First-principles data

Sc2HfCu in P4/mmm, uniaxial strain ∥ [001]: -1% by HSE12s+SOC -> mean atomic volume 20.6 A^3/atom